Calculations on the reaction Ti(HCOO)2* + HCOOH(g) → Ti(HCOO)3* + H* (on O) at a top Ti atom (originally bonded to 5 O) on clean anatase TiO2(101) (cell area 1.55 nm²) with rev-vdW-DF2//r2SCAN+rVV10 (remark: not checked against measurements; a state may be metastable) yield a reaction energy of the ligand's uptake of -0.61 eV.